DFT results

Within HISS, oxygen vacancy near the a-La2O3/a-HfO2 interface (2.2 Å deep in the a-HfO2 layer measured from interface 2, bonded to 4 Hf) (remark: one site in one model; a metastable level in HSE06; the same calculation in HSE06 missed its lab check) is found to have an E(+1/0) − EV, with EV of amorphous La2O3 of 3.78 eV.

F(i) in molybdenum monocarbide (MoC) (P-6m2) (competing low-energy geometry, F_C plus the kicked-out C in an off-lattice position, F coordination: 6 Mo + 3 C, d(F–nearest ideal C site) = 0.43 Å) was studied in RPBE on rescaled r2SCAN geometries (remark: not checked against measurements), where its ΔE without ZPE vs. the lowest-energy r2SCAN site (F next to 3 Mo and 6 C) equals -0.07 eV.

Within r2SCAN+rVV10, a shorted capacitor of polar (Pca21) Hf0.5Zr0.5O2 (001) on Ti-ended TiN(111) and under Nb-ended NbN(111) (8 cation planes thick, ordered alloy, rock-salt TiN and rock-salt NbN strained to fit the film, abrupt single-domain model, polarization counted from cubic fluorite, polarized away from the top interface, at the interface that the polarization points away from) (remark: not checked against measurements; an electrode reconstructed; the film became distorted at an interface) is found to have an areal density of Hf(film)–Nb(electrode) contacts of 11.4 per nm², a closest Hf(film)···Nb(electrode) contact of 2.98 angstrom and a mean contact distance between the film's hafnium and the electrode's niobium atoms of 3.40 angstrom.

Within rev-vdW-DF2, the band of the Ge-H stretch of GeH bonded to three Ge (one mode per cell) at the reacting site after the step AsH3(g) → AsH2* + H* (at the two atoms of one dimer (bare Ge and bare Ge)) on clean, 2×1-reconstructed (001) face of germanium (cell area 2.6 nm²) (remark: not checked against measurements; the product may have lower forms) is found to have an IR intensity per cell with the field normal to the surface of 21 km/mol.

Within PBEsol on HSE06 geometries, Ge(Si)–Cu(i) in quartz (silica) (P3221) (charge +2, spin 1/2, about C1 symmetry, nucleus: O with 2 Si at 1.63 to 1.66 Å, 2.46 Å from the atom with the most spin) is found to have a ¹⁷O isotropic hyperfine coupling constant of -12.8 MHz, a ¹⁷O dipolar hyperfine coupling T (A∥ = a_iso + 2T) of -4.42 MHz, a ¹⁷O quadrupolar coupling constant CQ of -4.50 MHz and a Voronoi spin population of the atom of 0.024 electrons.

Within r2SCAN+rVV10, CoCp2 adsorbed on bare NiSi(010), in the setting Pnma, whose b is the shortest axis (undissociated, 0.89 molecules/nm²) (remark: partly dissociated, with a bond stretched by over 18%; the thin slab distorts; the surface is metastable, as it has a lower form; a bond of the surface opens) is found to have a surface preparation energy (distortion to the adsorption geometry) of 0.36 eV, a deformation energy of the adsorbate of 3.40 eV, an interaction energy between the distorted adsorbate and distorted surface of -6.00 eV and a nonlocal correlation contribution to the adsorption energy (dispersion) of -0.83 eV.

the MoSi2(112) surface reaction MoO2Br2* → MoOBr2* + O* (tetragonal structure, Si-terminated slab, 12.1 at./nm² of preadsorbed O) (surface cell area 1.24 nm²) was studied in RPBE//rev-vdW-DF2 (remark: the surface itself rearranges; the layer rearranges into a higher form than its reference, and a lower one may exist; it may split as it lands; the layer has a lower arrangement that the search missed; may include a further rebuilding of the surface; only an estimate, as no saddle converged), where its ETS − EIS, with the adsorbed reactant as initial state equals 1.61 eV.

An O atom (bonded to 3 Ga; 3.56 Å from the defect) at an O vacancy holding one H (charge +1; as H on metal; the missing O was bonded to 3 Ga; nearest metals Ga at 1.8 Å, Ga at 2.1 Å, Ga at 2.9 Å, Ga at 3.1 Å and Ga at 3.7 Å) in a-GaZnO (Ga:Zn = 5:1) was studied in r2SCAN (remark: such values missed their lab check; a learned potential made the glass; includes a lasting rearrangement of the glass), where its ¹⁷O quadrupole coupling constant (C_Q) equals 5.94 MHz and its electric field gradient asymmetry parameter equals 0.32.

A Zn atom (bonded to 4 O at 1.93 to 2.01 Å) in a-InZnO (In:Zn = 1:5) (defect-free, melt-quenched sample 5) was studied in HSE06 on r2SCAN geometries (remark: such values missed their lab check; a learned potential made the glass), where its QCC C_Q for Zn-67 equals -14.8 MHz.

Pd(Ta) in tantalum hemicarbide (Ta2C) (P-3m1) was studied in optB86b-vdW on r2SCAN geometries (remark: not checked against measurements), where its Pd impurity formation energy, referenced to bulk Pd and bulk Ta equals 2.50 eV.

The 72 Ga atoms in a-Ga2O3 (defect-free, melt-quenched sample 6) was studied in r2SCAN (remark: not checked against measurements; a learned potential made the glass), where its initial-state contribution to the gallium 1s binding-energy shift, averaged over the 37 atoms bonded to 4 O and referenced to the average of all gallium atoms equals 0.08 eV, its initial-state contribution to the gallium 1s binding-energy shift, averaged over the 31 atoms bonded to 5 O and referenced to the average of all gallium atoms equals -0.06 eV and its initial-state contribution to the gallium 1s binding-energy shift, averaged over the 4 atoms bonded to 6 O and referenced to the average of all gallium atoms equals -0.29 eV.

Within r2SCAN+rVV10//rev-vdW-DF2, CH3CH2OH* → CH3CHOH* + H* on Mo(110) precovered with 8.9 Cl/nm² (surface cell area 1.12 nm²) (remark: the same calculation in rev-vdW-DF2 missed its lab check on clean surfaces' barriers; the layer rearranges into a higher form than its reference, and a lower one may exist; only an estimate, as no saddle converged; it binds differently on the clean surface) is found to have a ΔEa,app (covered − clean), with gas-phase reference states of 1.57 eV.

As(S) in S3SeZn4 (P-43m) (ordered phase of the alloy) was studied in HSE06 (remark: not checked against measurements), where its PL band width W(300 K) for electron capture by the 0 state equals 0.39 eV.

Within r2SCAN+rVV10, ZrO2 (polar orthorhombic, Pca2_1) co-doped with La on 6.25% and Sc on 6.25% of cation sites, with charge-compensating vacancies on 3.12% of the O sublattice (stress-free, one SQS (Zr28La2Sc2O62), homogeneous switching, polar layers become spacers and spacers become polar) (remark: a more distorted form of the stress-free polar phase is lower; includes an atom's hop to another site) is found to have a volume per cation site at the transition state of 34.17 Å3 and a calculated energy band gap (at the transition state) of 4.19 eV.

Within r2SCAN on PBEsol geometries, randomly placed F atoms on Co sites in CoSi2 (Fm-3m) (2.9 per 100 lattice sites, or 9% of the Co sites) (remark: many defects may have changed form on relaxing; not fully relaxed) is found to have an electronic density of states at the Fermi energy, N(EF) of 0.26 states/(eV atom).

Within PBEsol, an adsorbed Ti monomer on clean α-Al2O3(0001) (remark: the same calculation in r2SCAN+rVV10 missed its lab check on barriers) is found to have a lowest hopping diffusion barrier of 1.053 eV.